Simulation summary

DFT-PBEsol gives B diffusion along the Mo(110)/β-Si3N4(0001) coincidence interface (15:2 surface unit cells, twist angle 19.5°, in-plane strain in Si3N4 of 3.6% and 1.5%) (remark: the same calculation in r2SCAN missed its lab check; an idealized interface; some host atoms leave their sites in the lowest form) a segregation energy from its most stable site in bulk Mo (negative if bound) of -2.21 eV.

DFT-PBEsol gives B diffusion along the Σ11 (332)[1-10] symmetric tilt grain boundary in bcc Mo (remark: the same calculation in r2SCAN missed its lab check) a segregation energy from its most stable site in bulk Mo (negative if bound) of -2.34 eV.